triclinic C₂₀H₁₂ClFO₂S (P-1) by r²SCAN+rVV10 -> mean net atomic charge of C from Bader analysis 0.05 e, mean net atomic charge of H from Bader analysis 0.09 e, mean net atomic charge of O from Bader analysis -1.24 e, mean net atomic charge of S from Bader analysis 1.41 e, mean net atomic charge of Cl from Bader analysis -0.27 e, mean net atomic charge of F from Bader analysis -0.69 e
trigonal Sr₂SF₂ (P-3m1) by DFT (r2SCAN) -> absolute value of the nuclear quadrupole coupling constant of sulfur 2.16 MHz, highest ν_NQR(S) 1.08 MHz, principal EFG component Vzz at the F site -0.92 ×10²¹ V/m², asymmetry parameter of the electric field gradient at F 0.00